DFT results

- BaBiO2Cl (space group Cmcm): revPBE volume per atom 24.5 Å^3/atom
- Pb2SSe (space group P4/mmm), (110) surface, 12.0-Å-thick slab: HSE06@PBE IP 4.63 eV